DFT results

Within r2SCAN+D3, monoclinic NaSb3F10 [#8] is found to have a formation energy from the elements of -2.54 eV per atom.

Within r²SCAN, tetragonal LaMgCoIn4 [#123] is found to have a formation energy from the elements of -0.27 eV per atom.

Within r2SCAN+rVV10, tetragonal Ce2CdN2Se2 [#137] is found to have a formation energy from the elements of -1.58 eV per atom.

orthorhombic LiCrSe2 [#65] was studied in r²SCAN, where its formation energy from the elements equals -1.06 eV per atom.

CsTlHfO3 [P4/nmm] was studied in HSE, where its formation energy from the elements equals -2.27 eV per atom.

K2TiF6 [P63mc] was studied in HSE, where its formation energy from the elements equals -3.40 eV per atom.

cubic CaMg [#221] (non-spin-polarized) was studied in GGA-PBE, where its formation energy from the elements equals -0.09 eV per atom.

Within r²SCAN, tetragonal ThPt2Al2 [#129] is found to have a formation energy from the elements of -1.19 eV per atom.

tetragonal NdIrSi3 [#107] was studied in r²SCAN, where its formation energy from the elements equals -0.86 eV per atom.

RbNi2P2 [Cmcm] was studied in r2SCAN+rVV10, where its formation energy from the elements equals -0.59 eV per atom.

monoclinic Rb2BaCrI6 [#14] was studied in r2SCAN+rVV10, where its formation energy from the elements equals -1.44 eV per atom.

Within r²SCAN, tetragonal RbHg2F6 [#123] is found to have a formation energy from the elements of -1.79 eV per atom.

Within GGA-PBE, cubic Nb2ReRu [#225] is found to have a formation energy from the elements of -0.24 eV per atom.

tetragonal LuCo2Ge2 [#139] was studied in r²SCAN, where its formation energy from the elements equals -0.50 eV per atom.

Within r²SCAN, monoclinic Ag2ZrSe3 [#12] is found to have a formation energy from the elements of -0.77 eV per atom.

Within r²SCAN, tetragonal YbScAs [#139] is found to have a formation energy from the elements of -1.14 eV per atom.

tetragonal Sr3SnRuO7 [#107] was studied in r²SCAN, where its formation energy from the elements equals -2.38 eV per atom.

Within r²SCAN, tetragonal Li8U3N8 [#119] is found to have a formation energy from the elements of -1.09 eV per atom.

cubic La3Cu3Sb4 [#220] was studied in r2SCAN+rVV10, where its formation energy from the elements equals -0.96 eV per atom.

monoclinic CrVF5 [#15] was studied in GGA-PBE, where its formation energy from the elements equals -2.58 eV per atom.

Within r2SCAN+rVV10, monoclinic NiZrS2 [#10] is found to have a formation energy from the elements of -1.37 eV per atom.

Within GGA-PBE, CsPb [C2/c] is found to have a formation energy from the elements of -0.25 eV per atom.

monoclinic Sr2BC2N2(CN) [#8] was studied in r²SCAN, where its formation energy from the elements equals -0.40 eV per atom.

tetragonal Mn2Cu5GeAs2 [#139] was studied in r2SCAN+rVV10, where its formation energy from the elements equals -0.14 eV per atom.